DFT results

Within transition-state theory on optB88-vdW//r2SCAN+rVV10, the reaction Mo(NtBu)2(NMe2)* + H2 → MoH(NtBu)(NHtBu)(NMe2)* on amorphous HfO2 with 6.7 OH per nm², carrying the product of O-H* + Mo(NtBu)2(NMe2)2 → O-Mo(NtBu)2(NMe2)* + HNMe2 (2.39 nm² cell, gas at 10 Pa) (remark: not checked against measurements; one patch of a glass that a learned potential made; other bonds change too; the product can fall back, so it assumes a further step that takes 1 s; the reference surface relaxed to a lower form; with estimated vibrations) is found to have a log10 of the net rate per site in s⁻¹, ignoring competing reactions (150 °C) of -13.8, a log10 of the net rate per site in s⁻¹, ignoring competing reactions (250 °C) of -13.0, a log10 of the net rate per site in s⁻¹, ignoring competing reactions (350 °C) of -12.8 and a log10 of the net rate per site in s⁻¹, ignoring competing reactions (450 °C) of -12.6.
Within transition-state theory on optB88-vdW//r2SCAN+rVV10, the reaction Mo(CO)6 → Mo(CO)5* + CO* at a full inhibitor layer of iodoethane (bound by EtI → C2H5* + I*; 1.7 per nm²) on clean TiN (100) facet (surface cell area 1.78 nm², p = 10 Pa) (remark: not checked against measurements; its electronic state is in doubt; the inhibitors move aside, over an unknown barrier; the product can fall back, so it assumes a further step that takes 1 s; with estimated vibrations) is found to have a log10 of the net rate per site in s⁻¹, ignoring competing reactions (150 °C) of -3.3, a log10 of the net rate per site in s⁻¹, ignoring competing reactions (250 °C) of -4.7 and a log10 of the net rate per site in s⁻¹, ignoring competing reactions (350 °C) of -6.4.